We ran WC on Hf substituting for Sc in ScNiZn4 (Pmma) (1 in 4) and found that its electronic DOS in a window of about ±0.4 eV centered on the Fermi energy is 0.472 states/eV per atom.

When a neutral H interstitial in Nb5B2As (Fmmm) (32-atom cell) is calculated with r2SCAN+rVV10, the electronic DOS in a window of about ±0.4 eV centered on the Fermi energy is 0.293 states/eV per atom.

When a lutetium-for-yttrium substitution (LuY) (6-fold site) in Y<sub>8</sub>CP<sub>3</sub>Se<sub>3</sub> (R-3m) (1 in 16) is calculated with HSE06, the electronic DOS in a window of about ±0.4 eV centered on the Fermi energy is 0.386 states/eV per atom.

When an indium-for-magnesium substitution (InMg) (site 2 of 2) in SrMg<sub>2</sub>Pt (R3m) (25% In) is calculated with r2SCAN+SOC, the electronic DOS in a window of about ±0.4 eV centered on the Fermi energy is 0.516 states/eV per atom.